1. a-HfO2/a-Al2O3 stack, Hf atom (bonded to 6 O at 1.99 to 2.22 Å; 2.4 Å from the defect's centre; 1.7 Å into the amorphous HfO2 from the interface) at an O vacancy (charge +2; 0.1 Å into the amorphous Al2O3 from the interface) in a stack: HSE06 ΔSCF (remark: atoms' shifts narrowly missed their lab check; one small model of the interface; includes a wider rearrangement of the stack; atoms move off their sites; a lower structure may be missing; the frozen core made Hf's shifts 21% too large in test molecules) ΔE_B(Hf 4f) referenced to the average line position inside the a-HfO2 layer without the defect 0.51 eV
2. A-type La2O3, (Si_La + Hf_La) complex, charge +2, atom: Hf with 6 O at 2.08 to 2.18 Å, part of the defect: HSE06 ΔSCF on r2SCAN geometries (remark: such values missed their lab check, which had only other elements; the frozen core may make Hf's shifts 10 to 20% too large) Hf 4f XPS chemical shift vs. Hf on the La site (q = +1) 0.15 eV
3. m-HfO2, (H_i + Nb_Hf) complex, charge 0, atom: Hf with 7 O at 2.03 to 2.26 Å, 3.5 Å from the defect: r2SCAN ΔSCF (remark: such values missed their lab check, which had only other elements; the frozen core may make Hf's shifts 10 to 20% too large) Hf 4f core-electron binding energy shift (ΔCEBE) relative to the pristine lattice -0.16 eV, Hf 4f BE shift due to initial-state effects, relative to the perfect lattice -0.15 eV, final-state relaxation contribution to the Hf 4f BE shift from the perfect-lattice value -0.01 eV
4. amorphous HfO2 between Pt(111) electrodes, Hf atom (bonded to 6 O at 2.04 to 2.50 Å and 1 N at 2.22 Å; bonded to the added N; 3.0 Å into the amorphous HfO2 from the electrode's outer plane) at interstitial N (0.9 Å outside the electrode's outer plane) in a stack: r2SCAN ΔSCF (remark: atoms' shifts narrowly missed their lab check; one small model of the interface; the stack has a lower, rebuilt form; the frozen core made Hf's shifts 21% too large in test molecules) Hf 4f core-level shift (CLS) referenced to the same atom in the defect-free cell -0.29 eV
5. HfO2/SiO2 on a (001)-oriented silicon substrate, Hf atom (bonded to 6 O at 1.95 to 2.34 Å; 2.5 Å from the defect's centre; 0.6 Å into the amorphous HfO2 from the SiO2/HfO2 interface nearest the channel's upper face) at an O vacancy (charge +2; 1.6 Å into the amorphous HfO2 from the SiO2/HfO2 interface nearest the channel's upper face) in a stack: r2SCAN ΔSCF on HSE06 geometries (remark: atoms' shifts narrowly missed their lab check; one small model of the interface; includes a wider rearrangement of the stack; atoms move off their sites; the defect has rebonded away from its first site; without the defect, a final state kept from drawing electrons into an empty level; a final state kept from drawing electrons into an empty level; the frozen core made Hf's shifts 21% too large in test molecules) Hf 4f core-level shift (CLS) referenced to the same atom in the defect-free cell -0.20 eV
6. ordered Hf0.5Zr0.5O2 (space group Pc, No. 7), (Ti_Hf + N_O) complex, polar orthorhombic phase, Hf and Zr in alternate (001) planes, charge -1, on the O site with 2 Hf at 2.12 to 2.24 Å and 2 Zr at 2.15 to 2.26 Å, atom: Hf with 6 O at 2.08 to 2.27 Å and 1 N at 2.23 Å, 2.2 Å from the defect: HSE06 ΔSCF on r2SCAN geometries (remark: such values missed their lab check, which had only other elements; the frozen core may make Hf's shifts 10 to 20% too large) Hf 4f core-electron binding energy shift (ΔCEBE) relative to the pristine lattice -0.46 eV
7. amorphous HfO2 on single-layer WSe2, Hf atom (bonded to 6 O at 1.97 to 2.48 Å; 4.8 Å from the defect's centre; 3.5 Å into the amorphous HfO2 from the interface) at an O vacancy with added H (charge +3; 0.9 Å into the amorphous HfO2 from the interface) in a stack: PBEsol ΔSCF on HSE06+D3(BJ) geometries (remark: atoms' shifts narrowly missed their lab check; one small model of the interface; includes a wider rearrangement of the stack; an unsure alignment; atoms move off their sites; the passivant doesn't stay bonded at the defect; a final state kept from drawing electrons into an empty level; the frozen core made Hf's shifts 21% too large in test molecules) Hf 4f core-level shift (CLS) referenced to the same atom in the defect-free cell 0.70 eV, Hf 4f chemical shift due to initial-state effects, relative to the same atom in the defect-free system 0.75 eV, contribution of final-state screening to the hafnium 4f XPS shift compared with the same atom without the defect -0.05 eV
8. monoclinic HfO2(001) on amorphous SiO2, Hf atom (bonded to 5 O at 1.94 to 2.35 Å; 1.9 Å from the defect's centre; 1.3 Å into the monoclinic HfO2 from the interface) at an O vacancy (charge -1; spin moment 1 μB; 2.5 Å into the monoclinic HfO2 from the interface) in a stack: HSE06 ΔSCF (remark: atoms' shifts narrowly missed their lab check; one small model of the interface; the mean of any spin-split line; the frozen core made Hf's shifts 21% too large in test molecules) shift in the hafnium 4f binding energy from its average in the interior of the monoclinic HfO2 in the structure without the defect -2.02 eV
9. HfO2/Si(001), Hf atom (bonded to 6 O at 1.98 to 2.21 Å; 2.1 Å from the defect's centre; 6.8 Å into the amorphous HfO2 from the interface) at an O vacancy (charge +2; 6.6 Å into the amorphous HfO2 from the interface) in a stack: r2SCAN ΔSCF on HSE06 geometries (remark: atoms' shifts narrowly missed their lab check; one small model of the interface; a final state kept from drawing electrons into an empty level; the frozen core made Hf's shifts 21% too large in test molecules) Hf 4f core-level shift (CLS) referenced to the same atom in the defect-free cell 0.67 eV
10. monoclinic-phase HfO2(010) between two Mo(110) electrodes, Hf atom (bonded to 6 O at 1.99 to 2.63 Å; bonded to the added O; 2.5 Å into the monoclinic HfO2(010) from the electrode's outer plane) at interstitial O (1.5 Å outside the electrode's outer plane) in a stack: r2SCAN ΔSCF (remark: atoms' shifts narrowly missed their lab check; one small model of the interface; without the defect, a final state screened by an electron from the metal, up to 1 eV under the poorly screened one; a final state screened by an electron from the metal, up to 1 eV under the poorly screened one; the frozen core made Hf's shifts 21% too large in test molecules) Hf 4f core-level shift (CLS) referenced to the same atom in the defect-free cell 0.23 eV
11. a-HfO2/a-InGa3Zn2O8 stack, Hf atom (bonded to 6 O at 2.04 to 2.24 Å; 3.4 Å from the defect's centre; at the interface) at an O vacancy with added N (charge +3; spin moment 2 μB; 0.1 Å into the amorphous HfO2 from the interface) in a stack: HSE06 ΔSCF (remark: atoms' shifts narrowly missed their lab check; one small model of the interface; the mean of any spin-split line; includes a wider rearrangement of the stack; atoms move off their sites; the frozen core made Hf's shifts 21% too large in test molecules) ΔE_B(Hf 4f) referenced to the average line position inside the a-HfO2 layer without the defect 0.34 eV
12. monoclinic HfO2(001) between TiN(111) electrodes, Hf atom (bonded to 4 O at 2.02 to 2.22 Å and 1 Ti at 3.09 Å; 1.8 Å from the defect's centre; 2.5 Å into the monoclinic HfO2(001) from the electrode's outer plane) at an O vacancy (0.9 Å outside the electrode's outer plane) in a stack: r2SCAN ΔSCF (remark: atoms' shifts narrowly missed their lab check; one small model of the interface; without the defect, a final state screened by an electron from the metal, up to 1 eV under the poorly screened one; the frozen core made Hf's shifts 21% too large in test molecules) Hf 4f core-level shift (CLS) referenced to the same atom in the defect-free cell 0.00 eV
13. o-Hf0.5Zr0.5O2(100)/a-SiO2 heterostructure, Hf atom (bonded to 6 O at 2.03 to 2.22 Å; 2.1 Å from the defect's centre; 6.4 Å into the orthorhombic Hf0.5Zr0.5O2 from the interface) at an O vacancy (charge 0; 5.9 Å into the orthorhombic Hf0.5Zr0.5O2 from the interface) in a stack: PBEsol ΔSCF on HSE06 geometries (remark: atoms' shifts narrowly missed their lab check; one small model of the interface; the alloy is an ordered stand-in; the frozen core made Hf's shifts 21% too large in test molecules) Hf 4f core-level shift (CLS) referenced to the same atom in the defect-free cell -0.54 eV, Hf 4f chemical shift due to initial-state effects, relative to the same atom in the defect-free system -0.10 eV, contribution of final-state screening to the hafnium 4f XPS shift compared with the same atom without the defect -0.44 eV
14. monoclinic ZrO2 (space group P21/c, No. 14), (H_i + Hf_Zr) complex, charge +1, atom: Hf with 7 O at 2.07 to 2.18 Å and 1 H at 2.35 Å, part of the defect: HSE06 ΔSCF on r2SCAN geometries (remark: such values missed their lab check, which had only other elements; the frozen core may make Hf's shifts 10 to 20% too large) Hf 4f XPS chemical shift vs. Hf on the Zr site (q = 0) 0.33 eV
15. a-HfO2/a-In2O3 stack, Hf atom (bonded to 5 O at 2.03 to 2.37 Å and 1 N at 2.12 Å; bonded to the added N; 0.5 Å into the amorphous HfO2 from the interface) at an O vacancy with added N (charge -1; at the interface) in a stack: PBEsol ΔSCF on HSE06 geometries (remark: atoms' shifts narrowly missed their lab check; one small model of the interface; the frozen core made Hf's shifts 21% too large in test molecules) ΔE_B(Hf 4f) referenced to the average line position inside the a-HfO2 layer without the defect -0.67 eV, initial-state contribution to the Hf 4f core-level shift relative to the mean line position inside defect-free amorphous HfO2 -0.52 eV, total minus initial-state Hf 4f BE shift, both measured from the mean line inside the amorphous HfO2 with the defect absent -0.15 eV
16. HfO2 on (0001) GaN, Hf atom (bonded to 4 O at 2.04 to 2.15 Å and 2 N at 2.37 to 2.41 Å; 3.1 Å from the defect's centre; 0.9 Å into the amorphous HfO2 from the interface at the N face (000-1) of GaN) at an N dangling bond (backed by three Ga) (charge 0; spin moment 1 μB; 1.2 Å into the GaN from the interface at the N face (000-1) of GaN) in a stack: HSE06 ΔSCF (remark: atoms' shifts narrowly missed their lab check; one small model of the interface; the mean of any spin-split line; the frozen core made Hf's shifts 21% too large in test molecules) Hf 4f core-level shift (CLS) referenced to the same atom in the defect-free cell -0.01 eV
17. amorphous HfO2 on single-layer MoS2, Hf atom (bonded to 5 O at 1.95 to 2.31 Å and 1 S at 2.52 Å; 2.3 Å from the defect's centre; 2.2 Å into the amorphous HfO2 from the interface) at an O vacancy (charge 0; 1.1 Å into the amorphous HfO2 from the interface) in a stack: PBEsol ΔSCF on HSE06+D3(BJ) geometries (remark: atoms' shifts narrowly missed their lab check; one small model of the interface; includes a wider rearrangement of the stack; atoms move off their sites; the frozen core made Hf's shifts 21% too large in test molecules) Hf 4f core-level shift (CLS) referenced to the same atom in the defect-free cell 0.07 eV, Hf 4f chemical shift due to initial-state effects, relative to the same atom in the defect-free system 0.24 eV, contribution of final-state screening to the hafnium 4f XPS shift compared with the same atom without the defect -0.17 eV
18. amorphous HfO2 on monolayer WS2, Hf atom (bonded to 7 O at 2.01 to 2.39 Å; 2.9 Å from the defect's centre; 2.5 Å into the amorphous HfO2 from the interface) at interstitial H (charge +1; 0.5 Å into the amorphous HfO2 from the interface) in a stack: PBEsol ΔSCF on HSE06+D3(BJ) geometries (remark: atoms' shifts narrowly missed their lab check; one small model of the interface; the frozen core made Hf's shifts 21% too large in test molecules) Hf 4f core-level shift (CLS) referenced to the same atom in the defect-free cell 0.58 eV, Hf 4f chemical shift due to initial-state effects, relative to the same atom in the defect-free system 0.58 eV, contribution of final-state screening to the hafnium 4f XPS shift compared with the same atom without the defect 0.00 eV